* Li4CoTeO6 (C2): PBE+U net moment 0.25 μB/atom